MACE-MPA-0 (machine-learned potential) gives MgCdS2 (P4/mmm) (on the lattice of MgCdSe2) a G$_{VRH}$ of 21.09 GPa, a Young's modulus (Voigt–Reuss–Hill average) of 52.86 GPa, a second-order elastic constant C$_{11}$ of 74.38 GPa, a second-order elastic constant C$_{12}$ of 5.00 GPa, a second-order elastic constant C$_{13}$ of 28.54 GPa and a second-order elastic constant C$_{33}$ of 48.21 GPa. PET-OMAD-S (machine-learned potential) gives hexagonal LiPd$_2$Zr (P6$_3$/mmc) a G$_{VRH}$ of 42.02 GPa, a Young's modulus (Voigt–Reuss–Hill average) of 112.9 GPa, a second-order elastic constant C$_{11}$ of 159.8 GPa, a second-order elastic constant C$_{12}$ of 84.81 GPa, a second-order elastic constant C$_{13}$ of 94.26 GPa and a second-order elastic constant C$_{33}$ of 232.4 GPa. PET-OMat-S (machine-learned potential) gives tetragonal BiCo$_3$ (I4/mmm) a G$_{VRH}$ of 38.80 GPa, a Young's modulus (Voigt–Reuss–Hill average) of 106.1 GPa, a second-order elastic constant C$_{11}$ of 190.2 GPa, a second-order elastic constant C$_{12}$ of 109.7 GPa, a second-order elastic constant C$_{13}$ of 110.0 GPa and a second-order elastic constant C$_{33}$ of 164.6 GPa. GFN1-xTB (tight binding) gives rhombohedral Al$_4$AsP$_3$ (R3m) a G$_{VRH}$ of 35.52 GPa, a Young's modulus (Voigt–Reuss–Hill average) of 90.96 GPa, a second-order elastic constant C$_{11}$ of 124.5 GPa, a second-order elastic constant C$_{12}$ of 45.53 GPa, a second-order elastic constant C$_{13}$ of 37.09 GPa and a second-order elastic constant C$_{33}$ of 132.6 GPa. MACE-MPA-0 (machine-learned potential) predicts that rhombohedral BiCa$_2$O$_6$Sn (R3) has a G$_{VRH}$ of 53.51 GPa, a Young's modulus (Voigt–Reuss–Hill average) of 139.2 GPa, a second-order elastic constant C$_{11}$ of 206.6 GPa, a second-order elastic constant C$_{12}$ of 99.48 GPa, a second-order elastic constant C$_{13}$ of 76.97 GPa and a second-order elastic constant C$_{33}$ of 148.3 GPa. PET-OMAD-S (machine-learned potential) predicts that Nb3TiB2Sn2 (P3m1) (on the lattice of Nb3TiC2Sn2) has a G$_{VRH}$ of 86.29 GPa, a Young's modulus (Voigt–Reuss–Hill average) of 220.9 GPa, a second-order elastic constant C$_{11}$ of 256.6 GPa, a second-order elastic constant C$_{12}$ of 114.1 GPa, a second-order elastic constant C$_{13}$ of 125.8 GPa and a second-order elastic constant C$_{33}$ of 261.3 GPa. PET-OMat-S (machine-learned potential) gives triclinic In$_3$Pd$_4$Sn$_3$ (P$\bar{1}$) a G$_{VRH}$ of 22.62 GPa, a Young's modulus (Voigt–Reuss–Hill average) of 61.86 GPa, a highest Γ-point phonon frequency of the simulation cell of 173.2 1/cm, an energy relative to the P2/c ordering of -1.699 meV/atom, a Poisson's ratio (Hill) of 0.368 and an isotropic aggregate V$_P$ of 3.500 km/s. EAM (force field) predicts that rhombohedral CoFePd$_5$ (R3m) has a G$_{VRH}$ of 57.14 GPa, a Young's modulus (Voigt–Reuss–Hill average) of 155.9 GPa, a second-order elastic constant C$_{11}$ of 289.4 GPa, a second-order elastic constant C$_{12}$ of 154.4 GPa, a second-order elastic constant C$_{13}$ of 133.1 GPa and a second-order elastic constant C$_{33}$ of 297.6 GPa. MACE-MPA-0 (machine-learned potential) predicts that MnIn (P4/mmm) has a G$_{VRH}$ of 34.67 GPa, a Young's modulus (Voigt–Reuss–Hill average) of 88.91 GPa, a second-order elastic constant C$_{11}$ of 103.4 GPa, a second-order elastic constant C$_{12}$ of 48.98 GPa, a second-order elastic constant C$_{13}$ of 54.93 GPa and a second-order elastic constant C$_{33}$ of 88.63 GPa. DFT (PBEsol) gives trigonal Mg$_4$SSe$_3$ (P3m1) a G$_{VRH}$ of 15.21 GPa, a Young's modulus (Voigt–Reuss–Hill average) of 41.44 GPa, a second-order elastic constant C$_{11}$ of 72.71 GPa, a second-order elastic constant C$_{12}$ of 42.89 GPa and a second-order elastic constant C$_{13}$ of 37.38 GPa. DFT (r2SCAN) gives monoclinic Mg$_2$N$_3$Nb (C2/c) (at the lattice parameters of Mg$_2$SbN$_3$) a G$_{VRH}$ of 72.13 GPa, a Young's modulus (Voigt–Reuss–Hill average) of 183.7 GPa, a Poisson's ratio (Hill) of 0.273, an isotropic aggregate V$_P$ of 7.589 km/s and a speed of sound (shear waves, polycrystal) of 4.240 km/s. PET-MAD-S 1.6 (machine-learned potential) predicts that monoclinic Cd$_2$HfN$_4$Zr (P2/m) (at the lattice parameters of Mg$_2$HfZrN$_4$) has a G$_{VRH}$ of 132.9 GPa, a Young's modulus (Voigt–Reuss–Hill average) of 347.3 GPa, a Poisson's ratio (Hill) of 0.307, an isotropic aggregate V$_P$ of 6.872 km/s, a speed of sound (shear waves, polycrystal) of 3.627 km/s and a Debye temperature Θ$_D$ from the average sound velocity of 537.7 K. MACE-MPA-0 (machine-learned potential) gives Mo2RuNiSi2 (F-43m) a G$_{VRH}$ of 58.00 GPa, a Young's modulus (Voigt–Reuss–Hill average) of 158.8 GPa, a highest Γ-point phonon frequency of the simulation cell of 312.6 1/cm, an energy relative to the R3m ordering of -1.152 meV/atom, a Poisson's ratio (Hill) of 0.369 and an isotropic aggregate V$_P$ of 6.217 km/s. PET-OMAD-S (machine-learned potential) gives monoclinic Se$_4$TeZn (P2/c) a G$_{VRH}$ of 7.81 GPa, a Young's modulus (Voigt–Reuss–Hill average) of 21.04 GPa, a Poisson's ratio (Hill) of 0.347, an isotropic aggregate V$_P$ of 2.517 km/s, a speed of sound (shear waves, polycrystal) of 1.218 km/s and a Debye temperature Θ$_D$ from the average sound velocity of 136.2 K. DFT (PBEsol) predicts that rhombohedral BCo$_2$FO$_3$ (R$\bar{3}$c) (remark: not the ground state) has a G$_{VRH}$ of 12.58 GPa, a Young's modulus (Voigt–Reuss–Hill average) of 35.92 GPa, a second-order elastic constant C$_{11}$ of 171.8 GPa, a second-order elastic constant C$_{12}$ of 115.6 GPa, a second-order elastic constant C$_{13}$ of 65.23 GPa and a second-order elastic constant C$_{33}$ of 66.16 GPa. SevenNet-l3i5 (machine-learned potential) gives monoclinic Cu$_5$Pt$_4$Rh (C2/m) a G$_{VRH}$ of 51.81 GPa, a Young's modulus (Voigt–Reuss–Hill average) of 141.7 GPa, a Poisson's ratio (Hill) of 0.368, an isotropic aggregate V$_P$ of 4.120 km/s, a speed of sound (shear waves, polycrystal) of 1.885 km/s and a Debye temperature Θ$_D$ from the average sound velocity of 264.5 K.